- an O vacancy in amorphous In2O3, 180-atom sample no. 1: DFT (r2SCAN) (remark: a learned potential made the glass; not checked against measurements) ⟨E⟩ over all locally relaxed O sites minus E of the most stable configuration found, charge state +2 1.24 eV, standard deviation of the energy over all oxygen sites, charge +2, each only locally relaxed 0.65 eV
- O-vacancy defect in a-In-Ga-Zn-O of metal composition In:Ga:Zn = 2:1:3 (atomic), 162-atom supercell, sample 3: DFT (r2SCAN) (remark: a learned potential made the glass; not checked against measurements) ⟨E⟩ over all locally relaxed O sites minus E of the most stable configuration found, charge state +2 1.79 eV, standard deviation of the energy over all oxygen sites, charge +2, each only locally relaxed 0.71 eV
- O-site vacancy in a low-density amorphous InGaZnO4 model (5.24 g/cm³), 168-atom supercell, sample 2: DFT (r2SCAN) (remark: a learned potential made the glass; not checked against measurements) ⟨E⟩ over all locally relaxed O sites minus E of the most stable configuration found, charge state +2 1.76 eV, standard deviation of the energy over all oxygen sites, charge +2, each only locally relaxed 0.81 eV
- H at an interstitial site in amorphous In-Ga-Zn oxide (In:Ga:Zn = 1:1:4 at. ratio), 156-atom supercell, sample 3: DFT (r2SCAN) (remark: a learned potential made the glass; not checked against measurements) all-O-site mean energy relative to the global minimum found, q = +1 0.78 eV, energy scatter (1σ) over all O sites, charge +1 0.34 eV
- an O vacancy in amorphous In-Ga oxide (In:Ga = 2:1), 180-atom sample no. 6: DFT (r2SCAN) (remark: a learned potential made the glass; not checked against measurements) ⟨E⟩ over all locally relaxed O sites minus E of the most stable configuration found, charge state +2 1.80 eV, standard deviation of the energy over all oxygen sites, charge +2, each only locally relaxed 0.65 eV
- O-vacancy defect in a-In-Ga-Zn-O of metal composition In:Ga:Zn = 1:3:6 (atomic), 154-atom supercell, sample 5: DFT (r2SCAN) (remark: a learned potential made the glass; not checked against measurements) ⟨E⟩ over all locally relaxed O sites minus E of the most stable configuration found, charge state +2 1.72 eV, standard deviation of the energy over all oxygen sites, charge +2, each only locally relaxed 0.72 eV
- H at an interstitial site in amorphous In-Ga-Zn oxide (In:Ga:Zn = 4:2:3 at. ratio), 168-atom supercell, sample 3: DFT (r2SCAN) (remark: a learned potential made the glass; not checked against measurements) all-O-site mean energy relative to the global minimum found, q = +1 0.91 eV, energy scatter (1σ) over all O sites, charge +1 0.40 eV